Formula & Case & Method & Remark & Result \\
\hline
RhIn on c-BN(001) & - & r2SCAN with HSE06 band edges & this method failed its lab check & Schottky barrier height for electrons 2.77 eV; Schottky barrier height for holes 3.01 eV \\
crystalline HfMoN₂–ZrO₂ interface, with 2 interfacial O atoms per nm² & - & r2SCAN with HSE06 band edges & a learned potential made the glass; doubtful & Schottky barrier height for holes 3.951 eV \\
Sb in place of Ge or Si at the interface of Ge on Si0.25Ge0.75(001) & 1.59×10¹⁴ per cm² & r²SCAN & the alloy is an ordered stand-in & energy of the substitutional solute in the first atomic layer on the Ge side, relative to the primary interface site 0.02 eV; energy difference ΔE for Ge-site substitution in bulk-like Ge, measured from the main interface site 0.03 eV \\
amorphous P1O2.14N0.24 on 4H-SiC & - & dielectric-dependent PBE0 & a learned potential made the glass & theoretical dielectric film band gap (Eg) 8.677 eV \\
crystalline Mo₃Pt–HfO₂ interface, with 4.5 interfacial O atoms per nm² & - & r²SCAN & a learned potential made the glass & work function of the separated electrode 5.352 eV; unrelaxed interfacial separation energy per unit area 2.647 J/m^2 \\
MgTiO₃(0001)/In(101) interface & - & r2SCAN+rVV10 with HSE06 band edges & - & Schottky barrier height for electrons 1.78 eV \\
interstitial F at the Ge/Si(111) interface & incorporated dose: 1.95x10^14 at/cm2 & HSE06 & another sort of site lies lower & segregation energy from bulk Si 0.11 eV; segregation energy from bulk Ge -0.04 eV; impurity energy in bulk germanium relative to bulk silicon 0.15 eV \\
Si(111)–Nb₂Se₃ interface & - & r2SCAN with HSE06 band edges & this method failed its lab check & Schottky barrier height for electrons 0.69 eV; Schottky barrier height for holes 0.43 eV \\
Fm-3m NiSi2(111) on I4/mmm In(101) & - & r2SCAN+rVV10 & - & work of separation 1.42 J/m^2; shortest nearest-neighbour distance across the interface 2.70 Å; contact potential difference 0.71 eV \\
interfacial tellurium impurity on silicon lattice sites, NiSi(010) on Si(001) & incorporated dose: 0.84x10^14 at/cm2 & r²SCAN & a nearly equal site gives another shift; an idealized interface; this method failed its lab check & segregation energy from bulk Si -1.37 eV; segregation energy from bulk NiSi -1.38 eV; electron Schottky barrier height shift, doped minus undoped -0.21 eV \\
SrY–SiO₂ interface & - & r²SCAN & a learned potential made the glass & metal gate effective work function 2.928 eV; work function of the separated electrode 2.485 eV \\
I-42d CdSnP2(110) on P-4m2 AlInP2(100) [zincblende (110)] & - & r2SCAN+rVV10 with HSE06 band edges & not checked against measurements & band offset VBM(film) − VBM(substrate) 0.29 eV; band offset CBM(film) − CBM(substrate) -0.70 eV \\
cubic InP(100) on top of tetragonal MgSiAs₂(001), coincidence cell 2 & - & r2SCAN+rVV10 & not checked against measurements & band offset VBM(film) − VBM(substrate) -0.07 eV; band offset CBM(film) − CBM(substrate) -0.47 eV \\
orthorhombic ScAlN₂(010) on top of orthorhombic NiSi(001) & - & r2SCAN+rVV10 & carriers leaked into the film; this method missed its lab check & out-of-plane optical permittivity ε∞,⊥ of the film 5.23 \\
R-3m RbTbS2(10-14) on C2/c Ta2O5(100) & - & r2SCAN+rVV10 & - & work of separation 0.68 J/m^2; shortest nearest-neighbour distance across the interface 2.37 Å; interfacial dipole -1.00 eV \\
largely disordered Y on amorphous Al2O3 with 4.5 O/nm² between them & - & r²SCAN & a learned potential made the glass & work function of the separated electrode 3.317 eV \\
In₀.₅Ga₀.₅As₀.₈₇₅Sb₀.₁₂₅/In₀.₆₂₅Al₀.₁₂₅Ga₀.₂₅As heterojunction, pseudomorphic on AlP₀.₃₁₂₅Sb₀.₆₈₇₅(001) & - & HSE06 + SOC & - & band offset CBM(second layer) − CBM(first layer) 0.068 eV; band offset VBM(first layer) − VBM(second layer) 0.205 eV; theoretical energy gap of the first layer 0.409 eV; theoretical energy gap of the second layer 0.681 eV \\
crystalline V₃TaC₄–ZrO₂ interface, with 2 interfacial O atoms per nm² & - & r2SCAN with HSE06 band edges & a learned potential made the glass; doubtful & Schottky barrier height for holes 3.099 eV \\
I-42d CuGaSe2(103) on I-42d CuInS2(103), fit 3 & - & r2SCAN+rVV10 with dielectric-dependent hybrid r2SCAN band edges & not checked against measurements & band offset VBM(film) − VBM(substrate) 0.20 eV; band offset CBM(film) − CBM(substrate) 0.36 eV \\
cubic InSb(110) on top of chalcopyrite CuInTe₂(110) & - & r2SCAN+rVV10 & - & work of separation 0.99 J/m^2; shortest nearest-neighbour distance across the interface 2.52 Å; interfacial dipole -0.19 eV \\
HfGeO₄(001)/Ni(111) interface & - & r2SCAN+rVV10 & this method failed a lab check: a work of adhesion's change between two substrates & work of separation 1.27 J/m^2; W_adh (upper limit 2 × metal surface energy) 1.27 J/m^2; angle of contact 119 degrees \\
orthorhombic NiSi(001) on top of cubic YN(100) & - & r2SCAN+rVV10 & this method failed a lab check: work of separation & work of separation 2.09 J/m^2 \\
Pmn21 Ag3PSe4(110) on P21/c HfO2(10-1) & - & r2SCAN+rVV10 & - & work of separation 0.59 J/m^2; shortest nearest-neighbour distance across the interface 2.26 Å; interfacial dipole 0.24 eV \\
Ta2Ni on Ge(111) & - & r2SCAN with HSE06 band edges & this method failed its lab check & Schottky barrier height for electrons 0.59 eV; Schottky barrier height for holes 0.07 eV \\
orthorhombic MgB₇(011) on top of half-Heusler TaRuSb(110) & - & r2SCAN+rVV10 with HSE06 band edges & - & band offset VBM(film) − VBM(substrate) -0.19 eV; band offset CBM(film) − CBM(substrate) 0.71 eV \\
AlGaN (Al content 56.25%)/AlGaN (Al content 75%) heterojunction, pseudomorphic on AlN(0001) & - & HSE06 + SOC & - & band offset CBM(second layer) − CBM(first layer) 0.275 eV; theoretical energy gap of the first layer 4.539 eV; theoretical energy gap of the second layer 5.042 eV \\
tetragonal InGaAs₂(100) [zincblende (110)] on top of SiO₂(100) [I4̄2d] & - & r2SCAN+rVV10 with HSE06 band edges & - & band offset VBM(film) − VBM(substrate) 4.50 eV; band offset CBM(film) − CBM(substrate) -2.77 eV \\
GaP0.6875Sb0.3125/In0.125Ga0.875As0.625P0.375 on GaAs(110) & - & HSE06 + SOC & - & band offset CBM(second layer) − CBM(first layer) -0.293 eV; band offset VBM(first layer) − VBM(second layer) 0.297 eV; theoretical energy gap of the first layer 1.477 eV; theoretical energy gap of the second layer 1.481 eV \\
orthorhombic NbB(001) on top of trigonal Si₃N₄(101̄0) & - & r2SCAN+rVV10 & this method failed a lab check: work of separation & work of separation 3.19 J/m^2 \\
Cmcm CrB(111) on P-3m1 HfS2(0001) & - & r2SCAN+rVV10 & this method failed a lab check: work of separation & work of separation 0.63 J/m^2 \\
orthorhombic AlInN₂(010) [wurtzite (10-10)] on top of rhombohedral NaBiO₃(0001) & - & r2SCAN+rVV10 & - & work of separation 1.05 J/m^2; shortest nearest-neighbour distance across the interface 2.11 Å; interfacial dipole 1.22 eV \\
1L-WS₂/1L-ZrNI & - & r2SCAN+rVV10 with HSE06 band edges & this method failed a lab check: barrier for holes & band offset VBM(bottom layer) − VBM(top layer) 0.464 eV \\